DFT results

- clean (110) facet of W, reaction Ta(NtBu)(NMe2)3 → Ta(NtBu)(NMe2)2* + NMe2* (Ta(NtBu)(NMe2)3 = (tert-butylimido)tris(dimethylamido)tantalum) at a full inhibitor layer of (dimethylamino)trimethylsilane (bound by SiMe3(NMe2) → SiC5H14N* + ½ H2; 2.0 per nm²), less one molecule per cell,, 1.48 nm² cell: r²SCAN+rVV10 d$_{TS}$(Ta–N), reacting atoms 3.15 angstrom, d$_{TS}$(N–W), reacting atoms 2.06 angstrom